{"formula": "gaseous MoCl4(thf)2", "case": "name: tetrachlorobis(tetrahydrofuran)molybdenum", "xc": "ωB97M-V//ωB97X-D3(BJ)", "weight of Mo-centered 4d orbitals in the relaxed anion's excess-electron orbital [%]": 70, "weight of Cl-centered 3p orbitals in the relaxed anion's excess-electron orbital [%]": 26, "RMS orbital radius of the additional electron in the relaxed negative ion [Å]": 1.7}
{"formula": "protonolysis reaction WH(O)2Cl(g) + H2(g) → WH2(O)2(g) + HCl(g)", "xc": "r²SCAN-D4//ωB97X-D3(BJ)", "remark": "the same calculation in ωB97M-V missed its lab check on transition metals' reaction enthalpies", "Δ_rH(298 K) [kJ/mol]": 152.0}
{"formula": "amorphous In-Ga mixed oxide with a molar In-to-Ga ratio of 1:5", "case": "Ga atom (bonded to 4 O; 2.74 Å from the defect) at an O vacancy holding one H (charge +1; as H on metal; the missing O was bonded to 1 In and 2 Ga; nearest metals Ga at 1.7 Å, In at 2.2 Å, Ga at 2.8 Å, Ga at 3.0 Å and Ga at 3.3 Å)", "xc": "r²SCAN", "remark": "such values missed their lab check; a learned potential made the glass; includes a lasting rearrangement of the glass", "C_Q(⁷¹Ga) [MHz]": 24.7, "quadrupolar asymmetry parameter η_Q": 0.36}
{"formula": "H loss from cyclo[C(CF3)CHC(CF3)OSiHO]* to the surface, giving cyclo[C(CF3)CHC(CF3)OSiO]* + H*, on Ir(111)", "xc": "harmonic transition-state theory on optB88-vdW//rev-vdW-DF2", "remark": "the same calculation in rev-vdW-DF2 missed its lab check on barriers; the saddle is mainly another motion than the bond's breaking", "log10 of the rate constant of the forward reaction in s⁻¹ at 200 °C": 5.5, "log10 of the rate constant of the forward reaction in s⁻¹ at 300 °C": 6.9, "log10 of the rate constant of the forward reaction in s⁻¹ at 400 °C": 7.9, "log10 k_b (s⁻¹ per site, unit coverages) at 300 °C": 8.1}
{"formula": "amorphous Ga-Zn mixed oxide with a molar Ga-to-Zn ratio of 5:1", "case": "Ga atom (bonded to 4 O; to 5 O without the defect; 3.95 Å from the defect) at an O vacancy (charge 0; the missing O was bonded to 3 Ga and 1 Zn; nearest metals Ga at 1.4 Å, Ga at 1.8 Å, Zn at 2.6 Å, Ga at 2.8 Å and Ga at 3.5 Å)", "xc": "LAK on r²SCAN geometries", "remark": "such values missed their lab check; a learned potential made the glass; includes a lasting rearrangement of the glass", "C_Q(⁷¹Ga) [MHz]": 10.7}
{"formula": "amorphous phase of In-Ga-Zn-O with 1:2:1 cation stoichiometry", "case": "O atom (bonded to 1 In, 1 Ga and 1 Zn; 3.15 Å from the defect) at an O vacancy holding one H (charge +1; as H on metal; the missing O was bonded to 1 In and 2 Ga; nearest metals Ga at 1.7 Å, In at 2.7 Å, Ga at 2.9 Å, Ga at 3.0 Å and Zn at 3.1 Å)", "xc": "LAK on r²SCAN geometries", "remark": "such values missed their lab check; a learned potential made the glass", "¹⁷O quadrupole coupling constant (C_Q) [MHz]": 4.93}
{"formula": "polar orthorhombic (Pca21) Hf0.75Zr0.25O2 with Ti on 3.12% of the cation sites", "case": "stress-free, one quasi-random Hf23Zr8TiO64 cell, uniform polarization reversal with the polar and spacer layers swapping roles", "xc": "LDA", "remark": "not checked against measurements", "energy of the polarization-reversed state with respect to the starting state, for a fixed dopant arrangement [meV per formula unit]": -0.4, "P_s along c (ΔP/2) [μC/cm²]": 57.2}
{"formula": "bare (110) face of In0.5Ga0.5As", "case": "N atom (bonded to 2 C and Si) of intact adsorbed SiMe2(NMe2)2, adsorbate coverage of 0.69 per nm²", "xc": "PBEsol ΔSCF on r²SCAN+rVV10 geometries", "remark": "its lab check passed, but had no case like this; the alloy is an ordered stand-in", "E_B(N 1s) (adsorbate-free surface E_vac = 0, calibrated to one experimental line) [eV]": 403.78}
{"formula": "gaseous IrO2", "case": "name: iridium dioxide", "xc": "binary-encounter-Bethe (BEB) theory on Hartree-Fock orbitals with an ωB97M-V threshold", "remark": "not checked against measurements; its ionization threshold is unsure", "electron-impact ionisation rate coefficient for Maxwellian electrons at kT = 2 eV [m³/s]": 7.8e-17, "electron-impact ionisation rate coefficient for Maxwellian electrons at kT = 3 eV [m³/s]": 8.4e-16}
{"formula": "(101) surface of α-cristobalite SiO2 with a single-silanol density of 4.9 nm⁻²", "case": "O atom (in C9H17N2O3Ti; bonded to 2 O) of the adsorbed product of the step O-Ti(C5H5)(NMe2)2* + O3 → O-Ti(NMe2)2(C5H5O3)* (earlier: TiCp(NMe2)3 binds at O-H and loses NMe2 as HNMe2), adsorbate coverage of 0.61 per nm²", "xc": "r²SCAN ΔSCF on r²SCAN+rVV10 geometries", "remark": "not checked against measurements; the product may have lower forms; less sure, as electrons probably drifted into a level that the hole pulls down", "O 1s BE shift relative to gas-phase O3, O bonded to 2 O [eV]": -7.00, "ΔBE_fs(O 1s) relative to O bonded to 2 O in gas-phase O3 [eV]": -2.48}
{"formula": "β-gallium oxide", "sg": "#12", "case": "complex of fluorine at the oxygen position and iron at the gallium position, charge +1, spin 5/2, on the O site with 3 Ga at a mean 1.91 Å and the Ga site with 6 O at a mean 2.00 Å, about C1 symmetry, nucleus: O with 3 Ga at 1.87 to 2.12 Å and 1 Fe at 1.98 Å, 1.98 Å from the atom with the most spin", "xc": "PBEsol on HSE06 geometries", "¹⁷O Fermi contact term [MHz]": -12.3, "electron–nuclear dipolar coupling constant T for ¹⁷O (A∥ = A_iso + 2T) [MHz]": -3.48, "¹⁷O NQCC [MHz]": -2.31, "spin density integrated over the atom's Voronoi cell [electrons]": 0.157}
{"formula": "substitutional niobium impurity on a host site 0.7 Å below the stepped (321) face of molybdenum", "xc": "rev-vdW-DF2", "Δz of Nb from the topmost clean-surface atoms (positive outward) [Å]": -0.61, "Nb displacement from the ideal lattice site [Å]": 0.13, "nearest-neighbor Nb–Mo distance [Å]": 2.70, "Bader charge of the niobium atom [e]": 0.47, "largest shift in a host atom's position [Å]": 0.05}
{"formula": "amorphous phase of In-Ga-Zn-O with 3:2:1 cation stoichiometry", "case": "Ga atom (bonded to 4 O; 2.67 Å from the defect) at an O vacancy (charge +2; the missing O was bonded to 1 In and 2 Ga; nearest metals In at 1.9 Å, Ga at 2.2 Å, Ga at 2.7 Å, Ga at 3.4 Å and Ga at 3.5 Å)", "xc": "r²SCAN", "remark": "such values missed their lab check; a learned potential made the glass; includes a lasting rearrangement of the glass; the sign means little, as η is near 1", "C_Q(⁷¹Ga) [MHz]": 17.1, "quadrupolar asymmetry parameter η_Q": 0.99}
{"formula": "dissociation of adsorbed Ru(cyclo[CH2CHCHCHCHCH]) into Ru* and cyclo[CH2CHCHCHCHCH]* on Ru(10-15)", "xc": "harmonic transition-state theory on RPBE//rev-vdW-DF2", "remark": "an adsorbate's ring lies on the surface, and has nearly left its metal; DFT didn't follow the whole path", "log10 of the rate constant of the forward reaction in s⁻¹ at 200 °C": -2.4, "log10 of the rate constant of the forward reaction in s⁻¹ at 300 °C": 0.2, "log10 of the rate constant of the forward reaction in s⁻¹ at 400 °C": 2.1}
{"formula": "intermediate of the gas-phase reaction Ru(EtCp)(dmpd) + Si(NH2)4 → Ru(EtCp)(NH2) + Si(NH2)3(CH(C(CH2)(CH3))2)", "case": "singlet, with both the old and the new bonds; second reactant: a molecular model of an amino group; surface modeled: silicon nitride; dmpd: 2,4-dimethylpentadienyl", "xc": "PW6B95-D3(BJ)//ωB97X-D3(BJ)", "remark": "not checked against measurements", "relative enthalpy ΔH at 298 K (isolated reactants taken as zero) [kJ/mol]": 106.6}
{"formula": "gaseous Mo(NCMe)2⁻", "case": "quartet, anion of: bis(acetonitrile)molybdenum", "xc": "ωB97X-D3(BJ)", "N–Mo–N angle [deg]": 149}